Computed values

When orthorhombic CsRbO₂ (cesium rubidium oxide) [Imm2] is calculated with MACE-MPA-0 (machine-learned potential), the mixing enthalpy with respect to Immm CsO and Immm RbO is 12.34 meV/atom.